## Rh(111) (clean surface), O atom (bonded to N) of intact adsorbed NO, adsorption density 1.01 nm⁻²
r2SCAN on r2SCAN+rVV10 geometries results
Bader charge of O (ground state): -0.44 e
Bader charge of O (with the core hole, counting its charge): -0.44 e
adsorbate's gain of Bader electrons with the core hole (which overstates the charge transfer): 0.95

## SiO$_{2}$/Si$_{0.75}$Ge$_{0.25}$(001) strained to Si, Si dangling bond (backed by two Si and one Ge, a model of the Pb1 centre) near the interface, 1.0 Å into the Si0.75Ge0.25 from interface 1, total charge 0, reaction: Si-H + H2O → Si-OH + H2
r2SCAN+rVV10 + transition-state theory with a kT/h prefactor results
remark: one path at one site in one model; the products have a lower arrangement; not checked against measurements
log10 of the zero-point-corrected reverse rate per second (at 125 °C): -5.3
log10 of the zero-point-corrected reverse rate per second (at 400 °C): 2.4

## wurtzite AlN alloyed with La at 4.17% of the cation sites, zero stress, one Al$_{46}$La$_{2}$N$_{48}$ special quasirandom structure (SQS)
GGA-PBEsol results
static permittivity perpendicular to c (at fixed strain): 9.18
static permittivity along c (at fixed strain): 11.02

## gaseous FeF(CO), name: carbonylfluoroiron
PBE0-D3(BJ)//ωB97X-D3(BJ) results
remark: not checked against measurements
adiabatic ionization energy: 8.04 eV
vertical electron affinity: 1.03 eV
adiabatic electron affinity: 1.21 eV
anion vertical detachment energy: 1.36 eV